At the ωB97X-D3(BJ) level, the transition state of the gas-phase silylation Co(tmeda)Cl2 + SiH2Cl2 → Co(SiHCl2)(tmeda)Cl + HCl (quartet path; tmeda: tetramethylethylenediamine) shows a r(H–Cl) for the bond being formed of 1.63 angstrom and a Mayer bond order of the incipient H···Cl bond of 0.34. At the ωB97X-D3(BJ) level, an intermediate of the proton-transfer (protolysis) reaction MoO(NH2)2Cl2 + NH3 → MoO(NH2)3Cl + HCl in the gas phase (singlet, whose only reacting bonds are the old H-N and the new Mo-N) shows a d(H–Cl) for the bond formed by the reaction of 2.11 angstrom and a H-Cl Mayer bond order (bond formed by the reaction) of 0.19.